First-principles data

Task: estimate the DFT (PBEsol) result for Sc2Ni4AlSi3 (space group P-4m2, #115).
Answer: formation enthalpy -0.8 eV per atom

Task: estimate the DFT-LDA result for In4GaBN6 (space group P3) (remark: doubtful: it includes the strain energy of another functional's geometry).
Answer: formation enthalpy -0.3 eV per atom

Task: estimate the DFT-LDA result for TiNiGe (space group P-6m2, #187).
Answer: formation enthalpy -0.7 eV per atom

Task: estimate the PET-OMat-S (machine-learned potential) result for Zn3STe2 (space group Imm2).
Answer: formation enthalpy -0.6 eV per atom

Task: estimate the DFT (r2SCAN) result for In4AlPSb4 (space group R3m, #160).
Answer: formation enthalpy -0.2 eV per atom

Task: estimate the r2SCAN+D3(BJ)-ATM result for HfVPt2Se8 (space group P2/m, #10) (ferromagnetic configuration).
Answer: formation enthalpy -0.7 eV per atom

Task: estimate the TM result for NiPt3S4 (space group Fmmm, #69).
Answer: formation enthalpy -0.3 eV per atom

Task: estimate the r2SCAN+rVV10 result for Be2Ge2PSbAs2 (space group Pm, #6) (ordering with P1 symmetry, 50% of pairs unlike) (remark: doubtful: it includes the strain energy of another functional's geometry).
Answer: formation enthalpy -0.1 eV per atom

Task: estimate the hybrid DFT (HSE06) result for GaSb2Se (space group C2/m, #12) (relaxed from C2/m) (remark: doubtful: it includes the strain energy of another functional's geometry).
Answer: formation enthalpy -0.3 eV per atom

Q: What does DFT (PBEsol) give for Hf2TiSiC4 (space group P3m1, #156) (ordering with P3m1 symmetry, 10% of pairs unlike)?
A: The formation enthalpy is -0.2 eV per atom.

Task: estimate the DFT (r2SCAN) result for NbPd2 (space group Immm).
Answer: formation enthalpy -0.4 eV per atom

Q: What does PET-OMat-S (machine-learned potential) give for V2Co (space group P-3m1, #164)?
A: The formation enthalpy is -0.1 eV per atom.

Task: estimate the DFT-LDA result for PbCdSn2Te4 (space group P2/m).
Answer: formation enthalpy -0.3 eV per atom

Q: What does SCAN+rVV10 give for Ag4InSn2Sb (space group Pmm2) (remark: doubtful: it includes the strain energy of another functional's geometry)?
A: The formation enthalpy is 0.1 eV per atom.

Task: estimate the MS1 result for Sc4AsSe4 (space group C2/m, #12).
Answer: formation enthalpy -1.8 eV per atom

Task: estimate the LAK result for CoPd2NiSi4 (space group Pm, #6) (remark: doubtful: it includes the strain energy of another functional's geometry).
Answer: formation enthalpy -0.2 eV per atom

Q: What does DFT (r2SCAN) give for MgLa2HfO6 (space group R-3, #148)?
A: The formation enthalpy is -3.7 eV per atom.

Q: What does DFT-LDA give for Li2AlGaSe4 (space group I-4, #82) (remark: doubtful: it includes the strain energy of another functional's geometry)?
A: The formation enthalpy is -1.0 eV per atom.

Q: What does DFT (r2SCAN) give for K2CdCl2Br2 (space group I4/mmm)?
A: The formation enthalpy is -1.8 eV per atom.

Task: estimate the r2SCAN+D3(BJ) result for AgAuB2S4 (space group I-4, #82) (remark: doubtful: it includes the strain energy of another functional's geometry).
Answer: formation enthalpy -0.3 eV per atom

Q: What does MACE-MPA-0 (machine-learned potential) give for SrPdAgAsSb (space group P4/nmm, #129)?
A: The formation enthalpy is -0.6 eV per atom.

Q: What does SCAN give for PtNi3Ge2 (space group P4mm, #99) (remark: doubtful: it includes the strain energy of another functional's geometry)?
A: The formation enthalpy is -0.4 eV per atom.

Q: What does DFT (r2SCAN) give for InSeS (space group P21/c, #14)?
A: The formation enthalpy is -0.5 eV per atom.

Task: estimate the hybrid DFT (HSE06) result for MnPtP (space group P4/nmm, #129) (remark: doubtful: it includes the strain energy of another functional's geometry).
Answer: formation enthalpy -0.2 eV per atom

Task: estimate the r2SCAN+D3(BJ) result for BiTeF (space group P3m1, #156).
Answer: formation enthalpy -1.2 eV per atom

Q: What does MACE-MPA-0 (machine-learned potential) give for TiV5Cr2 (space group I4/mmm)?
A: The formation enthalpy is 0.0 eV per atom.

Task: estimate the MS0 result for In2Ga5P6Sb (space group R3m, #160) (remark: doubtful: it includes the strain energy of another functional's geometry).
Answer: formation enthalpy -0.3 eV per atom

Measurements on ZrPt3 (P63/mmc) find a formation enthalpy of -552 kJ/mol (298 K).
Q: What does PET-OMAD-S (machine-learned potential) give for L12 ZrPt3 (space group Pm-3m)?
A: The formation enthalpy is -1.1 eV per atom.

Task: estimate the DFT (PBEsol) result for Mn2Se3 (space group R-3, #148).
Answer: formation enthalpy -0.4 eV per atom

Q: What does r2SCAN+rVV10 give for BiCrI6 (space group C2, #5)?
A: The formation enthalpy is -0.9 eV per atom.

Q: What does PET-OMat-S (machine-learned potential) give for LiRuNiGa (space group F-43m, #216)?
A: The formation enthalpy is -0.2 eV per atom.

Q: What does hybrid DFT (HSE06) give for CoPtPdCu (space group F-43m, #216)?
A: The formation enthalpy is -0.3 eV per atom.